Calculated properties

According to transition-state theory on RPBE with r2SCAN+rVV10's prefactor, Sn adatom at a close-packed Ag(100) step (remark: the same calculation in r2SCAN+rVV10 missed its lab check on barriers) has a single-path hop rate of a step-attached adatom along the step foot at 25 °C of 3e+07 s⁻¹, a single-path hop rate of a step-attached adatom along the step foot at 100 °C of 2.9e+08 s⁻¹, a single-path hop rate of a step-attached adatom along the step foot at 250 °C of 3.7e+09 s⁻¹ and a single-path hop rate of a step-attached adatom along the step foot at 400 °C of 1.5e+10 s⁻¹.